DFT results

| formula | space group | case | functional | remark | result |
|---|---|---|---|---|---|
| 3C-carborundum | F-43m | carbon-site zinc (ZnC), charge state +1, 3 unpaired electrons | r²SCAN | - | displacement of Zn from the lattice site 0.00 Å |
| a-HfO2 with a surface OH coverage of 6.7 per nm² | - | reaction O-H* + Hf(NMe2)4 → O-Hf(NMe2)3* + HNMe2 (Hf(NMe2)4 = tetrakis(dimethylamido)hafnium) at a full inhibitor layer of methanethiol (bound by MeSH + OH* → CH3S* + H2O; 3.3 per nm²), 1.19 nm² of surface per supercell | ωB97M-V//r²SCAN+rVV10 | not checked against measurements; one patch of a glass that a learned potential made | reaction energy (from the separated reactants to the adsorbed products) -2.00 eV; reaction energy (from the separated reactants to the separated products) -1.29 eV |